Simulation summary

When HfN2Zr [#123] is calculated with LDA (remark: doubtful: it includes the strain energy of another functional's geometry), the E_mix (ref. ZrN and HfN, both Fm-3m) is -0.686 meV atom⁻¹.